First-principles data

- AlB2-type yttrium diboride(10-11) slab, t_film = 20.5 Å: r2SCAN γ_surf 1.80 J m⁻²
- cubic Hf-Rh-Cu-Al compound HfRhCuAl(110) slab [F-43m, cubic], t_film = 8.8 Å: MACE-MPA-0 (machine-learned potential) γ_surf 1.56 J m⁻²